DFT results

| formula | symmetry | system | method | result |
|---|---|---|---|---|
| Pt₂GeSi | Pmn2₁, #31 | (100) surface, 7.3 Å film | DFT-PBE | N(E) within ~0.2 eV of EF 0.435 states/eV per atom |
| Ta2Nb2AsP3 | Pmm2 | - | AM05 | N(E) within ~0.4 eV of EF 0.225 states/eV per atom |